Computed values

Task: estimate the r2SCAN molecular dynamics result for a recoiling Te atom in Sb2Te3 (tetradymite structure, bonded to 6 Sb, 140-atom cell at 0 K, at r2SCAN+rVV10's lattice, kicked along [0.09 0.91 -1 -0.23], 41° from pointing at a bonded neighbour, on a line that passes 0.9 Å from the Te atom 4.3 Å ahead, one trajectory after a recoil of 17.2 eV).
Answer: PKA displacement at t = 7.4 fs 0.38 Å, PKA displacement at t = 11.87 fs 0.60 Å, PKA displacement at t = 16.41 fs 0.82 Å, PKA displacement at t = 23.5 fs 1.16 Å, PKA displacement at t = 36.8 fs 1.71 Å and PKA displacement at t = 53.2 fs 2.25 Å

Q: What does r2SCAN molecular dynamics give for a recoil event initiated on the indium sublattice of InGaAs2 (CuAu-ordered zinc blende structure, bonded to 4 As, 144-atom cell at 0 K, kicked about 3° off [-1-1-1], 67° from pointing at a bonded neighbour, on a line that passes 2.1 Å from the As atom 4.3 Å ahead, one trajectory after a recoil of 9.09 eV) (remark: may be off, as a trajectory didn't conserve energy well)?
A: The PKA displacement at t = 840.73 fs is 4.83 Å.

Task: estimate the r2SCAN molecular dynamics result for a recoil event initiated on the sulfur sublattice of molybdenum(IV) sulfide (2H polytype, bonded to 3 Mo, 150-atom cell at 0 K, at r2SCAN+rVV10's lattice, kicked about 3° off [0001], 47° from pointing at a bonded neighbour, on a line that passes 0.2 Å from the S atom 3.1 Å ahead, one trajectory after a recoil of 32.6 eV).
Answer: PKA displacement at t = 38.99 fs 2.44 Å, PKA displacement at t = 60.19 fs 2.97 Å, PKA displacement at t = 87.48 fs 3.13 Å, PKA displacement at t = 133.55 fs 2.43 Å, PKA displacement at t = 198.4 fs 3.95 Å and PKA displacement at t = 295.28 fs 3.22 Å

Q: What does r2SCAN molecular dynamics give for a recoil event initiated on the antimony sublattice of aluminium antimonide [F-43m] (bonded to 4 Al, 144-atom cell at 0 K, kicked about 3° off [-1-1-1], 3° from pointing at a bonded neighbour, on a line that passes 0.1 Å from the Al atom 2.7 Å ahead, one trajectory after a recoil of 10.9 eV)?
A: The PKA displacement at t = 76.98 fs is 1.70 Å, the PKA displacement at t = 113.46 fs is 1.90 Å, the PKA displacement at t = 170.18 fs is 1.93 Å, the PKA displacement at t = 257.84 fs is 1.52 Å, the PKA displacement at t = 384.45 fs is 0.07 Å and the PKA displacement at t = 574.37 fs is 1.45 Å.

Q: What does r2SCAN molecular dynamics give for a recoil event initiated on the hafnium sublattice of hafnium dioxide (monoclinic baddeleyite structure, axes a < b < c, β = 99°, bonded to 7 O, 192-atom cell at 0 K, kicked about 3° off the line of one of its bonds, towards that neighbour, 3° from pointing at a bonded neighbour, 112° from the c axis, on a line that passes 0.2 Å from the O atom 2.0 Å ahead, one trajectory after a recoil of 51.4 eV)?
A: The PKA displacement at t = 8.86 fs is 0.64 Å, the PKA displacement at t = 13.08 fs is 0.91 Å, the PKA displacement at t = 18.78 fs is 1.23 Å, the PKA displacement at t = 27.5 fs is 1.66 Å, the PKA displacement at t = 41.27 fs is 2.13 Å and the PKA displacement at t = 62.6 fs is 2.59 Å.

Q: What does r2SCAN molecular dynamics give for a recoiling N atom in BN [F-43m] (bonded to 4 B, 184-atom cell at 0 K, kicked along [0.75 0.4 1], 54° from pointing at a bonded neighbour, on a line that passes 0.9 Å from the N atom 2.4 Å ahead, one trajectory after a recoil of 32.6 eV)?
A: The PKA displacement at t = 2.66 fs is 0.55 Å, the PKA displacement at t = 3.74 fs is 0.76 Å, the PKA displacement at t = 5.46 fs is 1.05 Å, the PKA displacement at t = 8.05 fs is 1.43 Å, the PKA displacement at t = 12.15 fs is 1.88 Å and the PKA displacement at t = 17.72 fs is 2.32 Å.

Task: estimate the r2SCAN molecular dynamics result for a recoil event initiated on the aluminum sublattice of aluminium arsenide [F-43m] (bonded to 4 As, 144-atom cell at 0 K, kicked along [-1 -0.72 0.65], 11° from pointing at a bonded neighbour, on a line that passes 0.5 Å from the As atom 2.4 Å ahead, one trajectory after a recoil of 22.6 eV).
Answer: PKA displacement at t = 405.6 fs 0.72 Å, PKA displacement at t = 611.2 fs 0.62 Å and PKA displacement at t = 913.08 fs 0.81 Å

Task: estimate the r2SCAN molecular dynamics result for a recoil event initiated on the nitrogen sublattice of trisilicon tetranitride (β-Si3N4 structure, on a threefold axis, bonded to 3 Si, 182-atom cell at 0 K, kicked about 3° off the line of one of its bonds, towards that neighbour, 3° from pointing at a bonded neighbour, 87° from the c axis, on a line that passes 0.1 Å from the Si atom 1.7 Å ahead, one trajectory after a recoil of 51.4 eV).
Answer: PKA displacement at t = 2.54 fs 0.64 Å, PKA displacement at t = 3.43 fs 0.79 Å, PKA displacement at t = 5.1 fs 0.86 Å, PKA displacement at t = 7.76 fs 0.63 Å, PKA displacement at t = 11.38 fs 0.31 Å and PKA displacement at t = 17.53 fs 0.71 Å